Calculated properties

[LDA] Sc8AlInN10 (P2/m), +4.5% biaxial strain in the (001) plane, other dimensions held: mean in-plane stress, positive in tension = 21.04 GPa
[vdW-DF] MoNbSe₄ (Cmmm): density of states within about 0.2 eV of the Fermi level = 0.786 states/eV per atom
[revPBE+D3] GaInPSb (R3m), uniaxial strain ε = +1.6% along [0001]: volume = 27.7 Å³ per atom
[MACE-MPA-0 (machine-learned potential)] FeMnCdPb (P4mm) (remark: doubtful: it relaxed to a cell whose proportions differ from the given one's by over 8%): volume = 18.6 Å³ per atom
[PET-MAD-S 1.6 (machine-learned potential)] Co4GeSi3 (R3), -2% biaxial strain in the (10-10) plane: energy relative to the unstrained cell = 10.34 meV/atom, mean in-plane stress, positive in tension = -8.044 GPa
[PW91] CoAg (P-6m2), uniaxial strain ε = -1% along [11-20]: magnetic moment = 0.87 μB per atom
[LDA] ScIn2GaO6 (R3), -1% biaxial strain in the (0001) plane: hole mass (harmonic mean over directions) = 3.031 m_e, energy relative to the unstrained cell = 2.570 meV/atom, mean in-plane stress, positive in tension = -3.671 GPa
[PET-OMAD-S (machine-learned potential)] GeTi₂SnS₆ (P4/mmm) (remark: without LO-TO splitting): highest zone-center phonon = 428 cm⁻¹